Simulation summary

According to PBEsol ΔSCF on r2SCAN+rVV10 geometries, a C atom (bonded to 3 F, and to Ru of the surface) of intact adsorbed CF3 on ruthenium (0001) bearing a complete H adlayer in the fcc positions (at a coverage of 0.99/nm²) (remark: its lab check passed, but had no case like this; at best metastable, as a reacted form is lower) has a core-level C 1s binding energy (from the Fermi level, calibrated to one measured line) of 289.34 eV.